{"compound": "GaAuSSe", "space_group": "Cm", "system": "+0.5% biaxial strain in the (001) plane", "method": "PBE+D4", "remark": "doubtful", "average DOS within approximately ±0.2 eV of the Fermi level [states/eV per atom]": 0.137}
{"compound": "FeOsSb₃As", "space_group": "Pm", "system": "-3% uniaxial strain along [010]", "method": "DFT (PBE)", "remark": "doubtful", "average DOS within approximately ±0.2 eV of the Fermi level [states/eV per atom]": 0.195}
{"compound": "Ti3VAl2C2", "space_group": "P3m1", "system": "+2% biaxial strain in the (0001) plane, other dimensions held", "method": "DFT (PBEsol)", "average DOS within approximately ±0.2 eV of the Fermi level [states/eV per atom]": 0.462, "strain energy Es [meV atom⁻¹]": 11.29, "direction-averaged in-plane stress σip (positive for tension) [GPa]": 6.651}
{"compound": "Cd3B2Ge3C2", "space_group": "P-6m2", "system": "at 1.5 GPa", "method": "DFT (r2SCAN)", "average DOS within approximately ±0.2 eV of the Fermi level [states/eV per atom]": 0.315}